r2SCAN+rVV10 gives the etch step (*O)SiF3 + HF(g) + NH3(g) → *OH + NH3(g) + SiF4(g) (HF breaking the last Si-O back bond, with NH3 as the proton's relay; once the site has reacted with 2 HF) on OH-covered amorphous SiO2 (4.1 nm⁻²) (bonded neighbors of one Si in the initial state: F (1.57 Å), F (1.57 Å), F (1.57 Å), O (1.59 Å), lateral cell area 1.45 nm²) (remark: not checked against measurements; a structure isn't fully relaxed; one patch of a glass that a learned potential made; one site of one small amorphous model; the surface is metastable, as it has a lower form) a ΔE (separated reactants → separated products) of -0.03 eV, a ΔE_rxn (separated reactants → separated products, most favourable site found) of -0.13 eV and a ΔE_rxn (separated reactants → adsorbed products, before desorption) of -1.06 eV.
DFT (r2SCAN) predicts that an O atom (bonded to 1 Ga and 3 Zn; 3.08 Å from the defect) at an O vacancy holding one H (charge +1; as H on metal; the missing O was bonded to 4 Zn; nearest metals Zn at 1.7 Å, Zn at 2.0 Å, Zn at 2.2 Å, Zn at 2.7 Å and Zn at 3.2 Å) in amorphous Ga-Zn mixed oxide with a molar Ga-to-Zn ratio of 1:2 (remark: such values missed their lab check; a learned potential made the glass) has a ¹⁷O C_Q of 1.84 MHz and a quadrupole asymmetry parameter η of 0.42.
LAK on r2SCAN geometries gives an O atom (bonded to 1 In and 2 Ga at 1.82 to 2.13 Å) in amorphous In-Ga oxide (In:Ga = 1:5) (defect-free, quenched sample 6) (remark: such values missed their lab check; a learned potential made the glass) a ¹⁷O C_Q of 5.13 MHz.
DFT (r2SCAN) predicts that the point defect Bi_Ti in anatase titanium dioxide (M_tot = 1 μ_B at q = 0, M_tot = 0 μ_B at q = -1) (remark: one charge is never the lowest (negative U); from an extrapolated curve; such barriers missed their lab check, and real ones can be far lower) has a classical barrier for electron capture at charge state 0 (configuration-coordinate diagram) of 0.00 eV.